DFT results

[LDA] YInSe₂ (space group #160), (112̄0) surface plane, 4.0 Å film (remark: doubtful: it includes the strain energy of another functional's geometry): E_surf = 0.6 J/m^2
[HSE06] HfPdAgAl (space group #216), (110) surface plane, 9.1 Å film (remark: doubtful: it includes the strain energy of another functional's geometry): E_surf = 1.4 J/m^2
[MS-PBEl] Y₂TeS (space group #160), (112̄0) surface plane, 4.0 Å film (remark: doubtful: it includes the strain energy of another functional's geometry): E_surf = 0.7 J/m^2
[HSE06] zirconium disulphide (ZrS₂) (space group #11), (100) surface plane, 9.6 Å film: E_surf = 0.2 J/m^2